formula & system & functional & remark & result \\
\hline
first transition state for Si-O bond breaking in aqueous etching of SiO₂ (cluster model Si(OSiH₃)(OH)F-OSiH₃, H2O attack assisted by H₃PO₄) & 3 further explicit waters, etchant at 1 mol/L, associative path; at this point: Si-O forms & B3LYP-D4/C-PCM & - & r(Si–O_leaving) 1.639 Å; imaginary frequency magnitude 135 cm-1; forming Si–O bond distance 2.324 Å; forming bond–leaving group bond angle 80 deg \\
amorphous 1:3:2 indium-gallium-zinc oxide & O atom (bonded to 3 Ga at 1.87 to 2.04 Å), pristine, quenched model 2 & r²SCAN & such values missed their lab check; a learned potential made the glass & NQCC C_Q for ¹⁷O 4.52 MHz; quadrupolar asymmetry parameter ηQ 0.42 \\
the gas-phase dissociative electron attachment e⁻ + Ir(NH3) → Ir⁻ + NH3 & - & B2GP-PLYP-D3(BJ)//ωB97X-D3(BJ) & not checked against measurements; spin-contaminated & thermodynamic threshold (T = 0 K) -0.51 eV \\
one magnesium atom incorporated on the silicon sublattice in the outermost plane of the silicon-terminated (011) face of IrSi & indexed with b < a < c & BEEF-vdW on rescaled rev-vdW-DF2 geometries & the same calculation in rev-vdW-DF2 missed its lab check on pure metals; reference state: a whole plane shifted sideways, so it may depend on the slab's size & solute segregation energy (zero at the corresponding site 4.5 Å deep, negative where this site is more stable) -1.31 eV \\